{"formula": "amorphous GaZnO_x (Ga/Zn = 1/5)", "case": "O atom (of a hydroxyl; neighbours Zn at 1.92 Å (which has 4 O), Zn at 2.08 Å (5 O), Zn at 2.09 Å (4 O); H at 1.003 Å; 1.0 Å from the defect) at interstitial H (charge +1; as a hydroxyl; nearest metals Zn at 2.5 Å, Zn at 2.6 Å, Zn at 2.6 Å, Zn at 2.7 Å and Zn at 2.7 Å), spectral broadening 1 eV, measured ZnO peak used as the energy calibration standard", "xc": "r2SCAN with half a core hole", "remark": "such values missed their lab check; a learned potential made the glass; includes a lasting rearrangement of the glass", "O K-edge onset energy (σ = 0.25 Mb) [eV]": 533.35, "centroid energy of the O K-edge absorption spectrum between 528 and 548 eV [eV]": 540.51, "photon energy of the 1st of 3 absorption maxima at the oxygen K edge [eV]": 535.6, "O K-edge XAS peak position (peak 2 of 3) [eV]": 540.4, "energy of the 3rd of 3 peaks in the O K-edge XAS spectrum [eV]": 545.5}
{"formula": "pristine (110) surface of rutile TiO₂", "case": "ordered monolayer of the sulfonic acid C4H10O3S (R-SO3H → RSO3* + H*, R = butyl, H* on a surface anion)", "xc": "optB88-vdW on rev-vdW-DF2 geometries", "remark": "not checked against measurements; sensitive to the slab's thickness; a small difference, which magnifies errors; at one density or more, not every molecule is bonded to the surface; at one density or more, protons moved, so the layer isn't quite the equation's product", "differential reaction energy per molecule from 3.49 to 5.23 molecules/nm² (negative = favorable) [eV]": -1.2}
{"formula": "clean Pt(111)", "case": "N atom (bonded to 2 C and Hf, and to Pt of the surface; one of 3 alike) of intact adsorbed HfCp(NMe2)3, surface coverage 0.94 nm⁻²", "xc": "RPBE ΔSCF on r2SCAN+rVV10 geometries", "remark": "not checked against measurements", "core-level N 1s binding-energy shift (relative to N bonded to 2 C and Hf in gaseous HfCp(NMe2)3, a mean over 3 such atoms, after adding the adsorbate-free surface's work function) [eV]": 1.49}
{"formula": "amorphous Ga2O3", "case": "O atom (bonded to 3 Ga; 2.45 Å from the defect) (the higher in coupling of 2 such) at an O vacancy holding one H (charge -1; as H on metal; the missing O was bonded to 3 Ga; nearest metals Ga at 1.7 Å, Ga at 1.9 Å, Ga at 2.1 Å, Ga at 3.1 Å and Ga at 3.3 Å)", "xc": "HSE06 on r2SCAN geometries", "remark": "such values missed their lab check; a learned potential made the glass; metals trap two of the electrons; includes a lasting rearrangement of the glass", "¹⁷O quadrupolar coupling constant C_Q [MHz]": 5.71}
{"formula": "Y₃Al₅O₁₂ garnet", "case": "boron interstitial defect (Bᵢ)", "xc": "r2SCAN", "remark": "this charge state isn't settled", "Bader charge on B for defect charge state q = -2 [e]": -1.08, "Bader charge on B for defect charge state q = -3 [e]": -1.57}
{"formula": "Mo-O bond breaking by HF₂⁻(aq) in MoO₃ modeled as a MoO₂(OH)-OMoO₂OH cluster", "case": "microsolvated by 2 additional H2O, etchant at 1 M, associative route (new group binds the metal first), not the lowest identified", "xc": "ωB97M-V/SMD//B3LYP-D4", "remark": "this method missed its lab check; the metal has fewer neighbors than in many solids, so may react far more easily than its film; the metal may hold too few waters; ωB97M-V's barriers on metals are below measured ones; forms with a further bridge, which can be much lower, were left out", "ΔG‡ at 25 °C (maximum rise in G from the reactants or any prior minimum) [kJ/mol]": 33.6}
{"formula": "bixbyite In₂O₃", "sg": "Ia3̄", "case": "cobalt-on-indium substitution (Co_In), charge -1, spin 3/2, on the In site with 6 O at a mean 2.19 Å, about C2 symmetry, nucleus: O with 1 Co at 2.09 Å and 3 In at 2.16 to 2.19 Å, 2.09 Å from the atom with the most spin, mean of 2 alike", "xc": "HSE06", "isotropic ¹⁷O HFCC [MHz]": -12.7, "¹⁷O anisotropic HFCC A_aniso (A∥ = A_iso + 2A_aniso) [MHz]": -2.06, "¹⁷O CQ [MHz]": 1.34, "electric field gradient asymmetry parameter": 0.77, "spin density integrated over the atom's Voronoi cell [electrons]": 0.038, "local s-channel spin population (PAW-sphere projection) [electrons]": 0.004}
{"formula": "NbSi₂", "sg": "P6₂22", "case": "magnesium diffusing by the vacancy mechanism, Si-substitutional, in a pair with V_Si, rich limits at Δμi = 0 or zero vacancy formation energy, whichever is reached first, without other compounds", "xc": "r2SCAN", "remark": "this method missed its lab check; diffusion in real samples may be far faster", "activation energy of diffusion with equilibrium vacancies, Nb-rich [eV]": 2.45, "activation energy of diffusion with equilibrium vacancies, Si-rich [eV]": 3.25}